## copper (No. 225), cleavage through a sheet of Ag on Cu sites in the (111) plane, 4.52 Ag atoms/nm² (1 per 4 primitive surface cells), charge-neutral supercell, cleaved between atomic layers 2.06 Å apart
PBEsol on rescaled r2SCAN geometries results
remark: the same calculation in r2SCAN missed its lab check
relaxed ΔW_sep per Ag atom (bulk-to-surface E_seg, negative if embrittling): -0.51 eV
relaxed (W_sep − W_sep,pure)/W_sep,pure: -11.3 %